Calculated properties

Compound & Space group & System & Functional & Remark & Formation energy [eV] \\
\hline
ordered AlTa0.5Nb0.5O4 & Cm & neutral Al vacancy defect (Vac_{Al}) (site 1 of 2), 36-atom simulation cell, with respect to the elemental phases & r²SCAN+rVV10 & doubtful: it includes the strain energy of another functional's geometry & 13.8 \\